First-principles data

| compound | space group | system | theory | remark | result |
|---|---|---|---|---|---|
| Ba2Zn | I4/mcm | (101) surface, 5.5 Å film | r²SCAN | - | DOS near E_F (about ±0.2 eV) 1.616 states/eV per atom |
| intermetallic MnCo5Zn2 | I4/mmm, no. 139 | (100) surface plane, thickness t = 4.0 Å | HSE | - | DOS near E_F (about ±0.2 eV) 0.303 states/eV per atom; spin polarisation of the electronic states near the Fermi level -15.76 %; highest spin moment of any atom 4.155 μ_B |
| intermetallic BaPtAl2 | Cmcm, no. 63 | (001) surface plane, thickness t = 11.0 Å | HSE12s | - | DOS near E_F (about ±0.2 eV) 0.491 states/eV per atom |
| intermetallic Nb5Ni | Cmmm, no. 65 | - | r²SCAN+rVV10 | - | DOS near E_F (about ±0.2 eV) 0.946 states/eV per atom |
| In2AlN2P | Imm2 | (010) surface, 7.5 Å film | GGA-PBEsol | - | DOS near E_F (about ±0.2 eV) 0.311 states/eV per atom |
| yttrium nickel phosphide Y2NiP | Amm2, no. 38 | - | GGA-PBEsol | - | DOS near E_F (about ±0.2 eV) 0.865 states/eV per atom; average Fermi velocity 2.227 10⁵ m/s; Voigt–Reuss–Hill shear modulus 55.80 GPa; Young's modulus (Voigt–Reuss–Hill average) 140.1 GPa; ν_VRH 0.255; longitudinal sound speed in the polycrystalline material 5.470 km s⁻¹ |
| scandium palladium silicide ScPdSi | P-6m2, no. 187 | - | HSE | - | DOS near E_F (about ±0.2 eV) 0.265 states/eV per atom |
| intermetallic Sr4Ca3Zn2 | C2/m, no. 12 | (010) surface plane, thickness t = 4.2 Å | GGA-PBEsol | doubtful | DOS near E_F (about ±0.2 eV) 0.968 states/eV per atom |
| intermetallic Hf2CoNi6 | C2/m, no. 12 | - | HISS | - | DOS near E_F (about ±0.2 eV) 0.345 states/eV per atom; spin polarisation of the electronic states near the Fermi level -3.50 %; highest spin moment of any atom 1.915 μ_B |
| intermetallic Ti3Ru4Zn | R-3m, no. 166 | - | N12 | - | DOS near E_F (about ±0.2 eV) 0.623 states/eV per atom |
| intermetallic MgYPt2 | Fm-3m, no. 225 | - | HSE | - | DOS near E_F (about ±0.2 eV) 0.408 states/eV per atom; average Fermi velocity 8.971 10⁵ m/s |
| ordered Hf0.8Zr0.2S0.2Te1.8 | Cm, no. 8 | 2D form, 1 layer thick | LDA | - | DOS near E_F (about ±0.2 eV) 0.217 states/eV per atom |
| intermetallic BaAu2Ga2 | I4/mmm, no. 139 | - | WC | - | DOS near E_F (about ±0.2 eV) 0.556 states/eV per atom |
| hafnium palladium copper silicide HfPdCuSi2 | I-4m2, no. 119 | (100) surface plane, thickness t = 5.6 Å | HSE | - | DOS near E_F (about ±0.2 eV) 0.477 states/eV per atom |
| Rh3BSn | I4/mcm | (100) surface, 8.6 Å film | HSE | - | DOS near E_F (about ±0.2 eV) 0.241 states/eV per atom |
| uranium copper antimonide UCuSb2 | P4/nmm, no. 129 | (100) surface plane, thickness t = 6.4 Å | rMS-RPBEl | - | DOS near E_F (about ±0.2 eV) 1.142 states/eV per atom; spin polarisation of the electronic states near the Fermi level 74.11 %; highest spin moment of any atom 2.438 μ_B |
| Fe2CoPtB2 | Fmm2 | (110) surface, 3.7 Å film | HSE | - | DOS near E_F (about ±0.2 eV) 0.293 states/eV per atom; spin polarisation of the electronic states near the Fermi level -21.48 %; highest spin moment of any atom 3.238 μ_B |
| Co4ZnGa3 | R-3m | (10-10) surface, 4.6 Å film | GGA-PBEsol | - | DOS near E_F (about ±0.2 eV) 0.836 states/eV per atom; spin polarisation of the electronic states near the Fermi level -40.75 %; highest spin moment of any atom 1.452 μ_B |
| lanthanum platinum aluminum silicide LaPtAlSi2 | I4mm, no. 107 | (100) surface plane, thickness t = 6.5 Å | HISS | - | DOS near E_F (about ±0.2 eV) 0.333 states/eV per atom |
| intermetallic MoIr4Cu3Al4 | C2, no. 5 | (100) surface plane, thickness t = 8.1 Å | GGA-PBEsol | - | DOS near E_F (about ±0.2 eV) 0.577 states/eV per atom |
| Fe | Fm-3m, no. 225 | (111) surface plane, thickness t = 9.8 Å | rMS-RPBEl | - | DOS near E_F (about ±0.2 eV) 1.099 states/eV per atom; spin polarisation of the electronic states near the Fermi level -70.23 % |
| BaMg3Ga2 | C2/m | (110) surface, 8.8 Å film | HSE | - | DOS near E_F (about ±0.2 eV) 0.518 states/eV per atom |
| intermetallic U2Rh2In | P4/mbm, no. 127 | (100) surface plane, thickness t = 11.3 Å | LDA | - | DOS near E_F (about ±0.2 eV) 2.469 states/eV per atom; spin polarisation of the electronic states near the Fermi level 62.03 %; highest spin moment of any atom 1.979 μ_B |
| intermetallic V5Cr4 | I4/mmm, no. 139 | (110) surface plane, thickness t = 18.4 Å | r²SCAN | - | DOS near E_F (about ±0.2 eV) 0.992 states/eV per atom |